DFT results

silver hafnium chloride (Ag2HfCl6) [P-31m]; rVV10; elastic stiffness coefficient c44 2.68 GPa; ν_H 0.374